First-principles data

With HSE06-D3(BJ)//r2SCAN+rVV10, we obtain for the reaction BCl* → B* + Cl* (decomposition of an adsorbed fragment; the group's Cl moves to a surface Ge atom that is two bonds from its site) bridging the two atoms of one dimer (Ge and Ge) on otherwise clean Si(001)-2×1 with a top layer of Ge (2.36 nm² cell) (remark: its k-points omit Γ, so the gap may be too wide; the reference surface isn't in its lowest form) a calculated thin-slab band gap including surface states before the reaction of 1.06 eV, a slab HOMO energy vs. vacuum before reaction of -5.26 eV, a lowest unoccupied orbital energy of the unreacted slab on the vacuum scale of -4.21 eV and a calculated transition-state bandgap of the thin slab with surface states included of 1.27 eV.
With HSE06-D3(BJ)//r2SCAN+rVV10, we obtain for the etch step (*N)2(*NH)Hf(NH2) + HCl(g) → (*N)2(*NH)HfCl + NH3(g) (HCl replacing NH2; Hf in place of the reacting Si atom; the site also has a dative bond to *NH) on β-Si3N4(0001) (NH2: 6.0 nm⁻², NH: 6.0 nm⁻²) (1.50 nm² cell) (remark: the saddle covers only a later part of the step; the saddle may be that of another motion) a calculated transition-state bandgap of the thin slab with surface states of 4.35 eV.
With HSE06-D3(BJ)//r2SCAN+rVV10, we obtain for the etch step (*O)SiF3 + CH3F(g) → *OCH3 + SiF4(g) (CH3F breaking the last Si-O back bond; once the site has reacted with 1 HF) on α-quartz SiO2(0001) surface with 9.7 F atoms/nm² (1.44 nm² cell) (remark: one edge is a state of the slab's back; other bonds change too) a calculated thin-slab E_gap incl. surface states after reaction and desorption of any volatile product of 7.27 eV, a highest occupied orbital energy ε_HOMO of the slab relative to E_vac (post-step, any volatile product removed) of -9.46 eV and a bottom of the slab's unoccupied states relative to vacuum at the end of the step, with any evolved gas removed of -2.19 eV.
With r2SCAN+rVV10, we obtain for the reaction O-H* + Ga(NMe2)3 → O-Ga(NMe2)2* + HNMe2 (first ligand exchange) on (0001) surface of α-Al2O3, hydroxylated with 15.3 bridging OH per nm² (1.37 nm² cell) a calculated thin-slab band gap including surface states before the reaction of 4.96 eV and a calculated transition-state bandgap of the thin slab with surface states included of 3.36 eV.
Calculations on the etch step (*Si)SiBr3 + Br2(g) → *SiBr + SiBr4(g) (Br2 breaking the last Si-Si back bond; once the site has reacted with 2 HBr) on silicon (100) surface in the 2×1 reconstruction with one hydrogen atom at each end of every dimer (1.18 nm² cell) with HSE06-D3(BJ)//r2SCAN+rVV10 (remark: its k-points omit Γ, so the gap may be too wide; may include the relief of strain in an etched pit) yield a calculated thin-slab E_gap incl. surface states after reaction and desorption of any volatile product of 2.29 eV, a highest occupied orbital energy ε_HOMO of the slab relative to E_vac (post-step, any volatile product removed) of -5.66 eV and a bottom of the slab's unoccupied states relative to vacuum at the end of the step, with any evolved gas removed of -3.37 eV.
With HSE06-D3(BJ)//r2SCAN+rVV10, we obtain for the etch step *OH + *OH → *O + H2O(g) (H2O forming from OH and a neighbouring OH; once the site has reacted with 2 HCl) on bare β-Ga2O3(010) (1.37 nm² cell) (remark: the surface is metastable, as it has a lower form) a calculated thin-slab E_gap incl. surface states after reaction and desorption of any volatile product of 3.04 eV, a highest occupied orbital energy ε_HOMO of the slab relative to E_vac (post-step, any volatile product removed) of -7.18 eV and a bottom of the slab's unoccupied states relative to vacuum at the end of the step, with any evolved gas removed of -4.15 eV.
With HSE06-D3(BJ)//r2SCAN+rVV10, we obtain for the etch step (*Ge)SiH2F → *GeH + SiHF(g) (SiHF leaving) on Ge(111) with a monolayer of H (one on each outermost Ge atom) (1.25 nm² cell) (remark: its k-points omit Γ, so the gap may be too wide) a calculated band gap of the thin slab before the reaction step, including surface states of 1.82 eV, a slab HOMO energy vs. vacuum before the reaction step of -4.97 eV, a slab conduction band minimum (CBM) including surface states, relative to vacuum, before reaction of -3.15 eV, a calculated thin-slab E_gap incl. surface states after reaction and desorption of any volatile product of 1.82 eV, a highest occupied orbital energy ε_HOMO of the slab relative to E_vac (post-step, any volatile product removed) of -4.87 eV and a bottom of the slab's unoccupied states relative to vacuum at the end of the step, with any evolved gas removed of -3.05 eV.
With HSE06-D3(BJ)//r2SCAN+rVV10, we obtain for the etch step *Zr + *OH + HF(g) + NH3(g) → *Zr-F + H2O(g) + NH3(g) (HF turning OH into H2O, with NH3 as the proton's relay) on hydroxylated m-ZrO2(-111), 2.3 terminal OH, 2.3 bridging OH and 2.3 H2O nm⁻² (1.33 nm² cell) a calculated band gap of the thin slab before the reaction step, including surface states of 5.58 eV, a slab HOMO energy vs. vacuum before the reaction step of -7.37 eV, a slab conduction band minimum (CBM) including surface states, relative to vacuum, before reaction of -1.79 eV, a calculated thin-slab E_gap incl. surface states after reaction and desorption of any volatile product of 5.55 eV, a highest occupied orbital energy ε_HOMO of the slab relative to E_vac (post-step, any volatile product removed) of -7.33 eV and a bottom of the slab's unoccupied states relative to vacuum at the end of the step, with any evolved gas removed of -1.78 eV.